Computed values

Task: estimate the rev-vdW-DF2//r2SCAN+rVV10 result for the reaction [C4H7O2]* + Ru(tmm)(CO)3 → [C4H7O2]Ru(tmm)(CO)2* + CO (Ru(tmm)(CO)3 = tricarbonyl(trimethylenemethane)ruthenium) at a full inhibitor layer of butanoic acid (bound by nPrCOOH → C4H7O2* + ½ H2; 6.1 per nm²), less one molecule per cell, on clean Cu(111) (1.48 nm² cell) (remark: not checked against measurements; an unconfirmed saddle).
Answer: saddle-point energy relative to the isolated reactants 2.18 eV and activation barrier from the adsorbed state 2.50 eV

Q: What does rev-vdW-DF2//r2SCAN+rVV10 give for the reaction O-[C3H9Si]* + Y(MeCp)3 → O-Y(MeCp)2* + [C3H9Si]MeCp (Y(MeCp)3 = tris(methylcyclopentadienyl)yttrium) at a full inhibitor layer of (dimethylamino)trimethylsilane (bound by SiMe3(NMe2) + H* → SiC3H9* + C2H7N; 2.5 per nm²) on a-HfO2 with a surface OH coverage of 6.7 per nm² (1.19 nm² cell) (remark: not checked against measurements; from a constrained structure, not a true saddle; one patch of a glass that a learned potential made)?
A: The saddle-point energy relative to the isolated reactants is 3.05 eV and the activation barrier from the adsorbed state is 3.81 eV.

Q: What does r2SCAN+rVV10 give for the reaction Ru(tmm)(CO)3 → Ru(tmm)(CO)2* + CO* (Ru(tmm)(CO)3 = tricarbonyl(trimethylenemethane)ruthenium) at a full inhibitor layer of butanethiol (bound by BuSH → C4H9S* + ½ H2; 6.1 per nm²) on clean W(110) (1.48 nm² cell) (remark: not checked against measurements; the inhibitors move aside, over an unknown barrier; the top may be a constrained point on the way into the layer)?
A: The saddle-point energy relative to the isolated reactants is 5.68 eV and the inhibitor-induced shift in transition-state energy (inhibited minus uninhibited surface, each at its best site) is 11.41 eV.

Task: estimate the r2SCAN+rVV10 result for the reaction Ru(tmm)(CO)3 → Ru(tmm)(CO)2* + CO* (Ru(tmm)(CO)3 = tricarbonyl(trimethylenemethane)ruthenium) at a full inhibitor layer of butylsilane (bound by SiH3(nBu) → SiC4H11* + ½ H2; 5.6 per nm²) on bare TiN(100) (1.78 nm² cell) (remark: not checked against measurements; from a constrained structure, not a true saddle).
Answer: saddle-point energy relative to the isolated reactants 5.24 eV and inhibitor-induced shift in transition-state energy (inhibited minus uninhibited surface, each at its best site) 6.01 eV

Q: What does r2SCAN+rVV10 give for the reaction Ru(tmm)(CO)3 → Ru(tmm)(CO)2* + CO* (Ru(tmm)(CO)3 = tricarbonyl(trimethylenemethane)ruthenium) at a full inhibitor layer of butanoic acid (bound by nPrCOOH → C4H7O2* + ½ H2; 6.3 per nm²) on clean Ru(0001) (1.57 nm² cell) (remark: not checked against measurements; a surface atom is drawn up, over an unknown barrier; the inhibitors move aside, over an unknown barrier; the top may be a constrained point on the way into the layer)?
A: The saddle-point energy relative to the isolated reactants is 6.80 eV and the inhibitor-induced shift in transition-state energy (inhibited minus uninhibited surface, each at its best site) is 10.74 eV.

Q: What does ωB97M-V//r2SCAN+rVV10 give for the reaction O-H* + Hf(NMe2)4 → O-Hf(NMe2)3* + HNMe2 (Hf(NMe2)4 = tetrakis(dimethylamido)hafnium) at a full inhibitor layer of (dimethylamino)dimethyl(octyl)silane (bound by SiMe2(nOct)(NMe2) + H* → SiC10H23* + C2H7N; 2.8 per nm²) on a-SiO2 with a surface OH coverage of 4.1 per nm² (1.45 nm² cell) (remark: not checked against measurements; a higher saddle may lie on the way; an unconfirmed saddle; one patch of a glass that a learned potential made; the slab has a lower form)?
A: The saddle-point energy relative to the isolated reactants is 1.24 eV and the activation barrier from the adsorbed state is 2.40 eV.